First-principles data

Calculations on ordered Ga0.25Al0.75P [Amm2] with DFT-PBEsol (remark: doubtful) yield a CBM effective mass of 0.37 m₀.
With DFT-r2SCAN, we obtain for Bi2In2Au5Co [P3m1] a volume per atom of 21.9 A^3/atom.
Calculations on Cu3Mo13 [Amm2] with MACE-MPA-0 (machine-learned potential) yield a lowest ω_opt(Γ) (< 0 if imaginary) of 79.28 cm^-1.
With MACE-MPA-0 (machine-learned potential), we obtain for D022-GaMn3 [I4/mmm] (remark: not the ground state; doubtful: it relaxed to a cell whose proportions differ from the given one's by over 8%) a Voigt–Reuss–Hill shear modulus of 55.67 GPa, an E_Hill of 144.7 GPa, an energy difference ΔE with respect to the P63/mmc phase of 17.86 meV/atom, a Hill-averaged Poisson ratio of 0.300, a polycrystalline longitudinal sound velocity of 5.025 km/s and a transverse acoustic velocity v_T in polycrystalline form of 2.686 km/s.
With DFT-r2SCAN, we obtain for Ga2Co3Mn [P-3m1] an a-axis lattice constant of 4.027 Å, a c of 9.896 Å, a density of 8.870 g/cm^3, a nearest-neighbor distance averaged over all atoms of 2.433 Å, a shortest bond length from Mn to its first coordination sphere of 2.452 Å and a maximum first-shell bond length around manganese of 2.526 Å.
Calculations on LaH2Br [R-3m] (+2.25% [11-20]/[0001] shear strain) with r2SCAN+D3(BJ) yield a hole effective mass m_h* harmonically averaged over directions of 0.564 m₀, a strain energy E_s of 0.265 meV/atom and a shearing stress of 0.210 GPa.
Calculations on As3N5 [C2/c] with DFT-PBEsol yield a hole effective mass m_h* harmonically averaged over directions of 0.967 m₀.
Calculations on ErSeI [Pmmn] (+1% biaxial strain in the (001) plane, other dimensions held) with rVV10 (remark: not the ground state) yield a net magnetization of 0.98 μB/atom.
With DFT-PBEsol, we obtain for titanium [Fm-3m] a C44 of 60.56 GPa, a Hill-averaged Poisson ratio of 0.353, a polycrystalline longitudinal sound velocity of 5.923 km/s, a transverse acoustic velocity v_T in polycrystalline form of 2.825 km/s and a θ_D from the mean sound velocity of 370.5 K. As measured, Ti (P63/mmc) has a longitudinal speed of sound of 6.263 km/s. As measured, Ti (phase not stated) has a transverse speed of sound of 3125 m/s (polycrystal, 293 K, isotropic, unbounded solid) and a Debye temperature of 420 K (mostly from low-temperature calorimetry). As measured, Ti (α hcp, P63/mmc) has a Poisson's ratio of 0.32.
With DFT-r2SCAN, we obtain for Cu5Au2Ni [Pmmm] (in the NiZn2Cu5 lattice) a density of states N(E) averaged over approximately E_F ± 0.2 eV of 0.356 states/eV per atom.
With DFT (LDA), we obtain for RhIrMn3Te8 [Cm] (4 GPa) a density of states N(E) averaged over approximately E_F ± 0.4 eV of 0.725 states/eV per atom, a spin polarization around the Fermi energy of -10.61 % and a maximum site-projected spin moment of 2.833 μ_B.
With G0W0+BSE, we obtain for ordered Ge0.5Si0.5O2 [I41md] (+3% equibiaxial strain in (001)) a n_BSE(589 nm) of 1.875.
Calculations on Zr5C4O [Immm] with SevenNet-0 (machine-learned potential) (remark: without LO-TO splitting) yield a highest Γ-point phonon frequency of 578 cm^-1.
With DFT-r2SCAN, we obtain for Ta5Fe [Cmmm] (no spin) a volume per atom of 16.7 A^3/atom.
Calculations on Ga2Ni2Sr [Fddd] with MACE-MPA-0 (machine-learned potential) (remark: without LO-TO splitting) yield a highest Γ-point phonon frequency of 231 cm^-1.
Calculations on iron thioindate [I-4] with PET-OMat-S (machine-learned potential) yield a formation energy per atom of -0.46 eV per atom.
Calculations on Zr2Fe2GeSb [I-42d] (no spin) with v2-sregTM yield a density of states N(E) averaged over approximately E_F ± 0.4 eV of 1.504 states/eV per atom.
With DFT-r2SCAN, we obtain for In2Zn5O8 [I-4m2] a CBM effective mass of 0.16 m₀.
With DFT-PBEsol, we obtain for GaRuU [P-62m] (under uniaxial strain of +0.75% in the [0001] direction) an average transverse strain of -0.359 %.
With DFT-HSE06, we obtain for Ni6PdFe2 [C2/m] a calculated band gap of 0.00 eV.
Calculations on PdMn2Cr [Fm-3m] with PBEsol+SOC (remark: doubtful: the cells may be in different spin or electronic states, so their differences needn't come from the stated change) yield a density of states N(E) averaged over approximately E_F ± 0.2 eV of 2.654 states/eV per atom, a maximum site-projected spin moment of 3.469 μ_B and a max. abs. orbital moment on a single atom of 0.031 μ_B.
With optB86b-vdW, we obtain for MoP2 [C2/m] a density of states N(E) averaged over approximately E_F ± 0.2 eV of 0.246 states/eV per atom.
Calculations on SbGa2NAs2 [Imm2] with DFT-PBEsol yield a density of states N(E) averaged over approximately E_F ± 0.2 eV of 0.314 states/eV per atom.
With PET-OMat-S (machine-learned potential), we obtain for Pt3Hf5 [P4/mmm] a Voigt–Reuss–Hill shear modulus of 43.80 GPa, an E_Hill of 119.9 GPa, a C11 of 220.4 GPa, a C12 of 117.1 GPa, a C13 of 133.1 GPa and a C33 of 172.1 GPa.